Computed values

NiZr2Sc (Cmcm) | G0W0@r2SCAN | inelastic lifetime τ of 2 eV electrons in the G0W0 approximation: 4.2 fs | G0W0 electron inelastic scattering length at 2 eV: 0.7 nm | G0W0 electron inelastic scattering length at 5 eV: 0.3 nm | G0W0 hole lifetime at 2 eV: 5.0 fs | G0W0 hole inelastic mean free path at 2 eV: 0.8 nm
Pb2Sn2As3 (R-3m) | G0W0@r2SCAN | inelastic lifetime τ of 2 eV electrons in the G0W0 approximation: 13.1 fs | G0W0 electron inelastic scattering length at 2 eV: 14.3 nm | G0W0 electron inelastic scattering length at 5 eV: 2.1 nm | G0W0 hole lifetime at 2 eV: 6.7 fs | G0W0 hole inelastic mean free path at 2 eV: 4.98 nm
In3Pt2 (P-3m1) | G0W0@r2SCAN | inelastic lifetime τ of 2 eV electrons in the G0W0 approximation: 16.5 fs | G0W0 electron inelastic scattering length at 2 eV: 13.5 nm | G0W0 electron inelastic scattering length at 5 eV: 3.39 nm | G0W0 hole lifetime at 2 eV: 15.7 fs | G0W0 hole inelastic mean free path at 2 eV: 8.4 nm
Al3W2Ge (P1) | G0W0@r2SCAN | inelastic lifetime τ of 2 eV electrons in the G0W0 approximation: 8.3 fs | G0W0 electron inelastic scattering length at 2 eV: 1.3 nm | G0W0 electron inelastic scattering length at 5 eV: 0.7 nm | G0W0 hole lifetime at 2 eV: 7.3 fs | G0W0 hole inelastic mean free path at 2 eV: 1.1 nm
InNi2Ca2 (C2/c) | G0W0@r2SCAN | inelastic lifetime τ of 2 eV electrons in the G0W0 approximation: 5.7 fs | G0W0 electron inelastic scattering length at 2 eV: 1.6 nm | G0W0 electron inelastic scattering length at 5 eV: 0.4 nm | G0W0 hole lifetime at 2 eV: 3.1 fs | G0W0 hole inelastic mean free path at 2 eV: 0.3 nm
Zn2Th2Te (R-3m) | G0W0@r2SCAN | inelastic lifetime τ of 2 eV electrons in the G0W0 approximation: 8.2 fs | G0W0 electron inelastic scattering length at 2 eV: 0.9 nm | G0W0 electron inelastic scattering length at 5 eV: 0.3 nm | G0W0 hole lifetime at 2 eV: 2.1 fs | G0W0 hole inelastic mean free path at 2 eV: 1.02 nm
ε-tantalum mononitride (P-62m) | G0W0@r2SCAN | inelastic lifetime τ of 2 eV electrons in the G0W0 approximation: 16.3 fs | G0W0 electron inelastic scattering length at 2 eV: 6.0 nm | G0W0 electron inelastic scattering length at 5 eV: 1.2 nm | G0W0 hole lifetime at 2 eV: 19.3 fs | G0W0 hole inelastic mean free path at 2 eV: 6.0 nm
ordered Zr0.25Ti0.75N (Pm-3m) | G0W0@r2SCAN | inelastic lifetime τ of 2 eV electrons in the G0W0 approximation: 2.4 fs | G0W0 electron inelastic scattering length at 2 eV: 0.55 nm | G0W0 electron inelastic scattering length at 5 eV: 0.3 nm | G0W0 hole lifetime at 2 eV: 4.0 fs | G0W0 hole inelastic mean free path at 2 eV: 3.0 nm